Calculated properties

crystal  space group  case  theory  remark  result
MoP  P-6m2  interstitial H, most stable site, H next to 3 Mo  DFT (r2SCAN)  rough, from a coarse k-mesh  relaxation volume ΔV_rel 2.4 Å^3
CH₂C(O)CHC(C)O* dissociation into CH₂C(CH)O* and CCO* on Ru(0001)  -  -  harmonic transition-state theory on optB88-vdW//rev-vdW-DF2  the same calculation in rev-vdW-DF2 missed its lab check on barriers  lg(k_fwd/s⁻¹) at 200 °C 5.2; lg(k_fwd/s⁻¹) at 300 °C 6.8; lg(k_fwd/s⁻¹) at 400 °C 8.0; log10 of the reverse rate constant in s⁻¹ at 300 °C, per site at unit coverages 5.4
gaseous acnac  -  name: the neutral radical of the 4-methylamino-3-penten-2-onato ligand  ωB97X-D3(BJ)  -  bond length between C and O 1.226 angstrom
Ruddlesden-Popper Sr3Hf2O7  -  (001) film at +2% biaxial strain, space group Cmc21, the ideal Ruddlesden-Popper cell's axes a ≤ b  r2SCAN+rVV10  not checked against measurements  site-averaged Hf polar displacement δ_a 0.018 angstrom; average polar displacement of Hf along b 0.018 angstrom; average polar displacement of Hf along c 0.000 angstrom
clean Si(001)-2×1, strained by −1.5% in its plane  -  reaction Ga (second layer) + Si (top layer) → Ga (top layer) + Si (second layer) (direct exchange between the top two layers; the two bonded atoms swap places directly, with no adatom or vacancy to help), 2.29 nm² cell  r2SCAN+rVV10  not checked against measurements  E_rxn -0.52 eV; reaction energy to the product, at the best site found -0.67 eV
polar orthorhombic (Pca21) ZrO2 with Ga on 3.12% of the cation sites and F on 1.56% of the anion sites  -  stress-free, one quasi-random Zr31GaO63F cell, single domain, axis 1 the long one and 3 along the polarization as counted from fluorite  r2SCAN+rVV10  -  piezoelectric tensor component e33 at fixed internal coordinates 0.64 C/m2; e33, ionic part -2.34 C/m2; C33 (clamped-ion) 426 GPa
SiHI* → SiH* + I* on the Si-terminated Mo₃Si(110) surface  -  -  optB88-vdW//rev-vdW-DF2  not checked against measurements  Δ_rE for separately adsorbed species -0.15 eV
fluorine incorporated in place of oxygen in an amorphous In-Zn-O network (In-to-Zn ratio of 1 to 2)  -  Q = +1, fluoride ion, CN = 3, r(Zn–F) = 1.99 Å, r(In–F) = 2.13/2.26 Å  DFT (r2SCAN)  a learned potential made the glass  wavenumber of the highest harmonic normal mode of the defect in a frozen host 401 1/cm; Bader charge q_Bader of that F -0.79 e